Computed values

A (11-20) film of Ta2VC2 (about 9 Å thick (on the ordered crystal's own axes)) was studied in r2SCAN, where its work function φ equals 3.55 eV. Within r2SCAN, the (10-10) facet of dihafnium silicide (Hf2Si) (space group #189) (18.8 Å thick layer) is found to have a work function φ of 3.88 eV. Ti3FeRh2(1 1 0) surface (space group #123) (8.2 Å thick layer) was studied in r2SCAN+rVV10, where its work function φ equals 4.44 eV. Within HSE06+D3(BJ), a nanosheet of gold difluoride (AuF2) (space group #64) (1-layer-thick film) is found to have a work function φ of 6.67 eV. Within LDA, a slab model of the (100) surface of ordered W0.5Mo0.5 (≈8 Å thick, Mo → Ru substitution at the outermost Mo sites) is found to have a work function φ of 4.50 eV. Within r2SCAN-L, BaGeAs(11-20) surface (space group #187) (18.3 Å thick layer) is found to have a work function φ of 3.15 eV. Within HSE06, SrPdSi3(1 0 0) surface (space group #107) (6.4 Å thick layer) is found to have a work function φ of 3.84 eV. The (010) surface of TaRu (space group Cmmm) (10.1 Å film) was studied in PBEsol, where its work function φ equals 4.27 eV. Y2CoAl4Ge2(0 0 1) surface (space group #139) (9.7 Å thick layer) was studied in N12, where its work function φ equals 2.41 eV. Within LDA, TiPt2(0 1 0) surface (space group #71) (7.5 Å thick layer) is found to have a work function φ of 4.42 eV. VRh2Pt(1 0 0) surface (space group #40) (4.3 Å thick layer) was studied in MS1, where its work function φ equals 5.15 eV. Within PBEsol, the (110) surface of rock-salt SnAs (space group Fm-3m) (8.1 Å film) is found to have a work function φ of 4.83 eV. Within optB88-vdW, Zr5Zn(1 1 0) surface (space group #123) (8.9 Å thick layer) is found to have a work function φ of 4.23 eV. ScZrTi2P2(1 0 0) surface (space group #107) (7.3 Å thick layer) was studied in LDA, where its work function φ equals 3.77 eV. Zr5In3(1 1 0) surface (space group #69) (5.1 Å thick layer) was studied in PBEsol, where its work function φ equals 4.21 eV. Within r2SCAN, the (100) surface of SnTe5 (space group P2/m) (21.9 Å film) is found to have a work function φ of 5.30 eV. Cs2TcBr4I2(1 0 0) surface (space group #139) (7.8 Å thick layer) was studied in r2SCAN+SOC, where its work function φ equals 5.53 eV. Within MS0, CaPdAuGa2(1 0 0) surface (space group #129) (8.4 Å thick layer) is found to have a work function φ of 3.87 eV. Sr2PdIn2(0 0 1) surface (space group #12) (11.0 Å thick layer) was studied in r2SCAN, where its work function φ equals 3.09 eV. Within MS0, a nanosheet of HfNbSnS6 (space group #149) (2L) is found to have a work function φ of 5.79 eV. Within TPSS, the (0 1 0) facet of iridium pernitride (IrN2) (space group #14) (4.9 Å thick layer) (remark: doubtful) is found to have a work function φ of 5.57 eV. Within BEEF-vdW, Ta2Ru3Al(1 0 1) surface (space group #123) (11.8 Å thick layer) is found to have a work function φ of 4.02 eV. Within r2SCAN, the (0 0 1) facet of niobium metal (Nb) (space group #66) (7.2 Å thick layer) is found to have a work function φ of 4.70 eV. When Nb (bcc, Im-3m) is measured, the work function is 4.02 eV (single crystal, (001) face). Within r2SCAN, NdRu2Ge2(1 0 0) surface (space group #139) (8.4 Å thick layer) is found to have a work function φ of 4.26 eV. Within HSE06, HfFePtAl(1 1 0) surface (space group #216) (4.4 Å thick layer) (remark: doubtful) is found to have a work function φ of 4.31 eV. The (10-10) surface of Pt2NiAl4 (space group R-3m) (6.0 Å film) was studied in r2SCAN, where its work function φ equals 4.31 eV. Within r2SCAN, MgCuS2(11-20) surface (space group #156) (7.6 Å thick layer) is found to have a work function φ of 5.75 eV. Within r2SCAN, the (110) surface of Sc4ZrRu5 (space group P4/mmm) (6.8 Å film) is found to have a work function φ of 4.30 eV. Within MS-B86bl, the (100) surface of UWC2 (space group Pnma) (11.2 Å film) is found to have a work function φ of 3.60 eV. Within r2SCAN, C14 Nb2Ni3Si(10-10) surface (8.3 Å thick layer) is found to have a work function φ of 4.17 eV. Within HSE06, a nanosheet of SnGeTe3 is found to have a work function φ of 5.10 eV. The neutral In_Te defect (site 4 of 6) in a sheet of BiIn2SbTe6 (supercell of 20 atoms) was studied in LDA (remark: doubtful), where its work function φ equals 4.96 eV.